Computed values

With r2SCAN+rVV10, we obtain for a C atom (bonded to 3 H and C) of intact adsorbed Si(nPr)(OMe)3 on bare Ru(0001) (coverage 0.63 per nm²) a shortest C–H bond of 1.09 Å, a d_max(C–H) of 1.10 Å, a r(C-C) of 1.52 Å and a vertical distance above the highest heavy atom of the adsorbate-free surface of 3.6 Å.
Calculations on the reaction Ni(dmap)2(g) + 9/2 AlH3(N(CH3)3)(g) → NiAl3(s) + 3/2 AlH2(dmap)(g) + 1/2 Hdmap(g) + 9/2 N(CH3)3(g) + 5 H2(g) (Hdmap: 1-dimethylamino-2-propanol, dmap: 1-dimethylamino-2-propoxide) with ωB97M(2) with measured sublimation enthalpies and rev-vdW-DF2's formation energy of the solid (remark: the same calculation in ωB97M-V missed its lab check) yield a 298 K reaction enthalpy of -2.30 eV.
Calculations on Ar in an interstitial position in cubic La2O3 with DD-RSH-CAM (remark: the carriers may be the host's own; a lower state may be missing; this method missed its lab check) yield a lower limit of the stable charge states of -1 e.
With rev-vdW-DF2//r2SCAN+rVV10, we obtain for the ligand transfer F* + SiHCl(CH3)2 → H* + SiFCl(CH3)2, which hands H to a top Si atom (originally bonded to 3 O and 1 F) on amorphous SiO2 with 4.1 F per nm² (1.45 nm² cell) (remark: r2SCAN+rVV10 missed its lab check on barriers; one patch of a glass that a learned potential made; the surface is metastable, as it has a lower form) an Ea from the adsorbed state of 1.75 eV, a ΔETS (relative to the separated reactants) of 1.35 eV, a reverse barrier height referenced to the adsorbed products of 1.69 eV and an overall barrier height with desorption, max(Ej − Ei) for state j after state i of 1.75 eV.
Calculations on SiH3N(CH3)2* → SiH2N(CH3)2* + H* on the Si-terminated tetragonal MoSi2(112) surface with 8.1 CO/nm² preadsorbed (periodic surface cell of 1.24 square nanometres) with r2SCAN+rVV10//rev-vdW-DF2 (remark: the same calculation in rev-vdW-DF2 missed its lab check on clean surfaces' barriers; the surface itself rearranges; the layer rearranges into a lower form than its reference; the layer has a lower arrangement that the search missed; counts from the reactant's rearranged layer; the top may be too high, as its layer is in a higher form than the reactant's; may include a further rebuilding of the surface; only an estimate, as no saddle converged) yield an activation barrier relative to the adsorbed reactant of 1.07 eV.
Calculations on a Zn atom (bonded to 4 O; 3.47 Å from the defect) (the lower in coupling of 2 such) at an O vacancy (charge 0; the missing O was bonded to 2 Ga and 2 Zn; nearest metals Ga at 1.5 Å, Ga at 1.6 Å, Zn at 2.5 Å, Zn at 2.8 Å and Zn at 3.3 Å) in amorphous oxide with a metal composition of In:Ga:Zn = 1:1:4 with LAK on r2SCAN geometries (remark: such values missed their lab check; a learned potential made the glass; includes a lasting rearrangement of the glass) yield a ⁶⁷Zn quadrupole coupling C_Q (eQV_zz/h) of -8.0 MHz.
Calculations on the reaction CH4(g) + H* → CH3* + H2(g) (exchange with a surface group; the two bonds swap partners) at a surface Si atom on H-covered 4H-SiC(11-20) (1.07 nm² cell) with r2SCAN+rVV10 (remark: not checked against measurements) yield an adsorption energy prior to reaction (negative values indicate binding) of -0.13 eV, a net energy change from isolated reactants to isolated products of 0.30 eV, an energy of the adsorbed products relative to the separated reactants, prior to desorption of 0.26 eV and an E_des of the gas-phase product of 0.04 eV.
With ωB97X-D3(BJ), we obtain for the oxidative addition IrH(PF3)3(g) + CH3CH2I(g) → IrH(C2H5)I(PF3)3(g) an entropy of reaction at 298 K and 1 bar of -207.5 J/(mol K) and a vibrational zero-point term in ΔrH of 9.7 kJ mol⁻¹.
Calculations on Pt/Rh(110) (single adatom) with transition-state theory on r2SCAN+rVV10 with PBEsol's prefactor (remark: this method missed its lab check on barriers; the slab's magnetism may be an artefact; the prefactor is assumed, and may be tenfold off) yield an exchange frequency per pathway with a surface atom at 25 °C of 0.010 s⁻¹, an exchange frequency per pathway with a surface atom at 100 °C of 7.2 s⁻¹, an exchange frequency per pathway with a surface atom at 250 °C of 13000 s⁻¹ and an exchange frequency per pathway with a surface atom at 400 °C of 800000 s⁻¹.
With optB88-vdW//rev-vdW-DF2, we obtain for the reaction Al(N(CH3)2)(dmap)* → Al(N(CH3)2)* + dmap* on Al-terminated Ni2Al3(10-11) (dmap: 1-dimethylamino-2-propoxide) (remark: the same calculation in rev-vdW-DF2 missed its lab check) an activation barrier relative to the adsorbed reactant of 1.92 eV.
Calculations on F on O's site next to Hf on Al's site in alpha-Al2O3 (space group R-3c) (charge +1, spin 1/2, about C1 symmetry, nucleus: Hf with 5 O at 1.99 to 2.12 Å and 1 F at 2.10 Å, part of the defect and with the most spin) with PBEsol on HSE06 geometries yield a site spin magnetisation (Voronoi-cell integration) of 0.491 electrons.
Calculations on a complex of Hf-site La and Hf-site La in HfO2 (space group #29) (charge -1, spin 1/2, about C1 symmetry, nucleus: La with 8 O at 2.22 to 3.01 Å, part of the defect, 6.37 Å from the atom with the most spin) with DD-PBE0 on HSE06 geometries (remark: this charge is never the stable one; the defect's images may have set the spin's place; the electron may be partly the host's own; the isotropic part lacks core polarization) yield an A_iso(¹³⁹La) of -0.68 MHz and an anisotropic HF constant b of ¹³⁹La (defined by A∥ = a + 2b) of 0.17 MHz.
Calculations on decohesion at a (111) layer of silicon atoms substituting for cobalt in CoSi2 (space group #225) (fluorite-type structure, 2.05 Si per nm² (1 per 4 primitive cells of the plane), neutral cell, cleaved between atomic planes 1.53 Å apart, Si outermost on both faces) with r2SCAN (remark: not checked against measurements) yield a relaxed ΔW_sep per Si atom (bulk-to-surface E_seg, negative if embrittling) of -0.91 eV, a change in relaxed work of separation ΔW_sep/W_sep,0 relative to the pure crystal of -8.9 % and an ideal work of separation to form two relaxed surfaces of 3.06 J m-2.
With HSE06 ΔSCF on r2SCAN geometries, we obtain for a complex of Zr-site Sc and Zr-site Nb in monoclinic ZrO2 (space group #14) (charge 0, atom: Sc with 7 O at 2.06 to 2.28 Å, part of the defect) (remark: such values missed their lab check, which had only other elements) a Sc 2p XPS chemical shift vs. Sc on the Zr site (q = -1) of 0.31 eV.
With DD-r2SCAN, we obtain for Ga-site Pd in GaP (total spin moment of 2 μB in the +1 charge state and 3 μB in the 0 charge state) (remark: the spin is unsure; such values missed their lab check) a 0 K emission peak width (FWHM) for capture of a CBM electron by the +1 charge state of 0.13 eV.
Calculations on gaseous SnHMe (name: hydrido(methyl)tin) with binary-encounter-Bethe (BEB) theory on G0W0 levels//ωB97X-D3(BJ) (remark: not checked against measurements) yield an ionization rate constant Kiz for Maxwellian electrons at Te = 2 eV of 6.4e-16 m³/s, an ionization rate constant Kiz for Maxwellian electrons at Te = 3 eV of 3.8e-15 m³/s, an ionization rate constant Kiz for Maxwellian electrons at Te = 5 eV of 1.9e-14 m³/s and an ionization rate constant Kiz for Maxwellian electrons at Te = 10 eV of 8e-14 m³/s.
With r2SCAN-D4/SMD//B3LYP-D4 with no outer waters, we obtain for the aqueous conversion of [Ce(C2O4)(H2O)7]⁺ (capped square antiprismatic, doublet, ligand bound by 2 carboxyl O) to [Ce(C2O4)(H2O)6]⁺ (dodecahedral, doublet, ligand bound by 2 carboxyl O) (balanced by liquid water; ligand, in any protonation state: oxalate) (remark: not checked against measurements; Ce's f orbital was held fixed, which can move it by several kJ/mol) a standard Gibbs energy change at 25 °C of 3.6 kJ mol⁻¹.
Calculations on interstitial Pd in amorphous W4N (initially placed in the largest voids and relaxed, averaged over sites) with r2SCAN (remark: this method missed its lab check; a learned potential made the glass; some hops end in hardly any well; single hops understate the barrier to diffusion) yield a lowest hopping barrier (single jump) of 2.02 eV.
With rev-vdW-DF2, we obtain for BH3 coadsorbed with acac on Mo(321) (acac preadsorbed at 1.8 nm⁻²) (1.67 nm² cell, acac: acetylacetonate) (remark: this method missed its lab check on clean surfaces; the layer has a lower arrangement that the search missed) an adsorption energy E_ads (negative = bound) of -3.02 eV.
With HSE06 ΔSCF, we obtain for a Ga atom (bonded to 4 As at 2.44 to 2.49 Å; 2.5 Å from the defect's centre; 6.3 Å into the Al0.25Ga0.75As from the interface) at interstitial H (charge -1; 4.8 Å into the Al0.25Ga0.75As from the interface) in a stack of epitaxial Al0.25Ga0.75As constrained to the in-plane lattice of its GaAs(001) substrate (remark: atoms' shifts narrowly missed their lab check; one small model of the interface; the alloy is an ordered stand-in) a Ga 2p BE shift vs. the same atom without the defect of -0.37 eV.
With LAK on r2SCAN geometries, we obtain for an O atom (bonded to 2 Ga and 1 Zn; 3.34 Å from the defect) at interstitial H (charge -1; as H on metal; nearest metals Ga at 1.6 Å, Zn at 2.1 Å, Zn at 2.8 Å, Ga at 2.9 Å and Zn at 3.5 Å) in amorphous GaZnO_x (Ga/Zn = 2/1) (remark: such values missed their lab check; a learned potential made the glass; usually not the lowest form at this charge; includes a lasting rearrangement of the glass) a ¹⁷O C_Q of 3.15 MHz.
With r2SCAN, we obtain for interstitial C in zinc-blende GaAs (space group F-43m) (net spin 1 μB at charge +1 and 2 μB at charge 0, in a metastable form at charge +1) (remark: the spin is unsure; such energies were too low in their lab check) a vertical optical emission energy, conduction band to defect, charge +1 before capture of 0.78 eV and a vertical hole photoionization energy of the defect in charge state +1 of 0.18 eV.
Calculations on the gas-phase dissociative electron attachment e⁻ + Cu(hfac)2 → Cu(hfac) + hfac⁻ (hfac: hexafluoroacetylacetonato) with ωB97M-V//ωB97X-D3(BJ) (remark: not checked against measurements) yield a reaction threshold energy from thermochemistry at 0 K of -0.85 eV.
Calculations on a single Mo atom adsorbed on Ag(111) at a biaxial strain of −3% with transition-state theory on RPBE with r2SCAN+rVV10's prefactor (remark: not checked against measurements; only a scale, as the barrier is under 3 kT) yield a single-path hopping rate in the most favourable direction at 25 °C of 5.7e+11 s⁻¹, a single-path hopping rate in the most favourable direction at 100 °C of 6.5e+11 s⁻¹, a single-path hopping rate in the most favourable direction at 250 °C of 7.6e+11 s⁻¹ and a single-path hopping rate in the most favourable direction at 400 °C of 8.2e+11 s⁻¹.